Hf2 S6 Zr1 (space group C2/m, No. 12), (001) biaxial strain, ε = +1.5% by PBE+D3(BJ) -> calculated lowest direct band-gap energy E_dir 1.016 eV
O4 Ti1 W1 (space group Pmn21, No. 31), (001) biaxial strain, ε = +1% by r²SCAN -> mean density of states in a window of roughly ±0.4 eV centred on EF 0.417 states/eV per atom, elastic strain energy 1.812 meV per atom, average in-plane stress (tensile positive) 2.854 GPa
Al1 N1 O4 (space group P21, No. 4) by MACE-MPA-0 (machine-learned potential) (remark: without LO-TO splitting) -> top zone-centre optical mode 990 cm-1
Y3Sc2BN6 (space group P3m1) by r²SCAN -> E_form -1.36 eV atom⁻¹
GeSi9 (space group R3m) by LDA -> effective mass of electrons 0.26 mₑ
Al4O3 (space group P21/m) by LDA (remark: doubtful: it includes the strain energy of another functional's geometry) -> E_form -2.10 eV atom⁻¹
La4HfZr2O12 (space group R-3), +1% uniaxial strain along [11-20] by GGA-PBEsol -> unit cell dimension a 5.791 Å, unit cell dimension c 26.27 Å, crystallographic density Dx 7.189 g/cm3, average nearest-neighbor distance 2.133 Å, minimum distance from O to its nearest neighbors 2.044 Å, distance from O to its farthest first-shell neighbor 2.439 Å
Ge1 S2 Sb2 Te2 (space group R3m, No. 160), (0001) biaxial strain, ε = +3% by LDA -> elastic strain energy 12.70 meV per atom, average in-plane stress (tensile positive) 2.625 GPa